In<sub>7</sub>SbSi<sub>8</sub>O<sub>28</sub> (100) [C2] / r2SCAN / surface energy 1.05 J/m²